{"compound": "trigonal Mo6Nb2Ti", "space_group": "P-31m", "method": "r2SCAN meta-GGA", "calculated bandgap energy [eV]": 0.00}
{"compound": "rhombohedral BiCaBaBr", "space_group": "R-3m", "system": "neutral Ca vacancy, 32-atom cell, from the pure elements", "method": "PET-OMat-S (machine-learned potential)", "E_f [eV]": 3.21}
{"compound": "rhombohedral Zn5Cd2S5Te2", "space_group": "R3m", "system": "neutral Te vacancy (site 2 of 2), 42-atom cell", "method": "M05-2X", "calculated largest gap near EF [eV]": 3.310, "calculated electronic gap between occupied and empty levels [eV]": 3.310}
{"compound": "monoclinic Ni2CoFe6Mn6", "space_group": "Cm", "method": "MEAM (force field)", "K0 [GPa]": 163}